DFT results

formula & symmetry & case & theory & result \\
\hline
tetragonal La2IrPd3Ga4 & P-4m2, #115 & neutral Pd-on-La antisite defect (PdLa), 30-site supercell & hybrid DFT (HSE06) & electronic density of states near the Fermi level (within about 0.4 eV) 0.455 states/eV per atom \\
SnMoS2Se2 & P1 & Sb substituting for S (site 1 of 4), 1 in 12 & DFT (LDA) & electronic density of states near the Fermi level (within about 0.4 eV) 0.342 states/eV per atom \\
tetragonal Ta2Pt9In & P4/mmm, #123 & - & DFT-PBEsol & electronic density of states near the Fermi level (within about 0.4 eV) 0.643 states/eV per atom \\
triclinic Ti2TaNb3 & P-1, #2 & - & r2SCAN-L & electronic density of states near the Fermi level (within about 0.4 eV) 1.479 states/eV per atom \\
Au3Cu2 & R-3m & Pt substituting for Au (next to 9 Au and 3 Cu), 1 in 21 & optB88-vdW & electronic density of states near the Fermi level (within about 0.4 eV) 0.307 states/eV per atom \\
orthorhombic NbPd2 & Immm, #71 & Nb-site W (WNb), W doping level: 20% & hybrid DFT (HSE06) & electronic density of states near the Fermi level (within about 0.4 eV) 0.469 states/eV per atom \\
tetragonal Sc2AgAl2 & P4/mbm, #127 & Ag-site Pt (PtAg), substituted fraction x = 1/6 & DFT-PBEsol & electronic density of states near the Fermi level (within about 0.4 eV) 0.724 states/eV per atom \\
tetragonal Ti2Pd3Ag & P4mm, #99 & Ag-site Cd (CdAg), substituted fraction x = 1/4 & DFT-PBEsol & electronic density of states near the Fermi level (within about 0.4 eV) 0.567 states/eV per atom \\
monoclinic Ti2Nb3Ta2C7 & Cm, #8 & - & DFT (LDA) & electronic density of states near the Fermi level (within about 0.4 eV) 0.336 states/eV per atom \\
WC-type RuB & - & B-site N (NB), N doping level: 25% & WC & electronic density of states near the Fermi level (within about 0.4 eV) 0.419 states/eV per atom \\
orthorhombic La2AgSi3 & Fmmm, #69 & La-site Ba (BaLa) (next to 4 Ag and 8 Si), substituted fraction x = 1/8 & AM05 & electronic density of states near the Fermi level (within about 0.4 eV) 0.453 states/eV per atom \\
Mn2Ni3Ge & R-3m & Ga substituting for Ge, 1 in 4 & rVV10 & electronic density of states near the Fermi level (within about 0.4 eV) 0.715 states/eV per atom; electron spin polarization in an energy window around EF -25.93 %; total spin magnetic moment of the cell 33.36 μB; highest spin magnetic moment among all atomic sites 3.537 μB \\